Calculations on tetragonal intermetallic Sr4Mg3Ag (space group P4/mmm) with r²SCAN yield a mean Bader basin volume (Sr) of 24.7 Å³, a mean Bader basin volume (Mg) of 45.9 Å³ and a mean Bader basin volume (Ag) of 42.5 Å³.
Calculations on monoclinic SrAsH (space group P2_1/m) with r²SCAN yield a mean Bader basin volume (Sr) of 20.2 Å³, a mean Bader basin volume (As) of 39.0 Å³ and a mean Bader basin volume (H) of 8.0 Å³.
With r²SCAN+rVV10, we obtain for orthorhombic silver bismuth indium sulfide (Ag2BiInS4) (space group Pmn2_1) a mean Bader basin volume (Ag) of 22.2 Å³, a mean Bader basin volume (Bi) of 25.9 Å³, a mean Bader basin volume (In) of 18.6 Å³ and a mean Bader basin volume (S) of 27.6 Å³.
Calculations on tetragonal EuGd(PO4)2 (space group I-4m2) with r²SCAN yield a mean Bader basin volume (Eu) of 14.3 Å³, a mean Bader basin volume (Gd) of 13.8 Å³, a mean Bader basin volume (P) of 2.8 Å³ and a mean Bader basin volume (O) of 14.6 Å³.
With r²SCAN, we obtain for orthorhombic intermetallic CaCuAl (space group Pnma) a mean Bader basin volume (Ca) of 14.2 Å³, a mean Bader basin volume (Cu) of 26.3 Å³ and a mean Bader basin volume (Al) of 18.7 Å³.
Calculations on trigonal potassium calcium chromium chloride (K3CaCr2Cl9) (space group P-3m1) with r²SCAN+U+rVV10 yield a mean Bader basin volume (K) of 23.3 Å³, a mean Bader basin volume (Ca) of 12.2 Å³, a mean Bader basin volume (Cr) of 10.8 Å³ and a mean Bader basin volume (Cl) of 31.3 Å³.
With r²SCAN, we obtain for orthorhombic lithium cadmium silicide (Li3CdSi) (space group Cmcm) a mean Bader basin volume (Li) of 3.8 Å³, a mean Bader basin volume (Cd) of 28.4 Å³ and a mean Bader basin volume (Si) of 39.3 Å³.
With r²SCAN, we obtain for YAu2Ga2 (space group I4/mmm) a mean Bader basin volume (Y) of 16.9 Å³, a mean Bader basin volume (Au) of 23.9 Å³ and a mean Bader basin volume (Ga) of 16.6 Å³.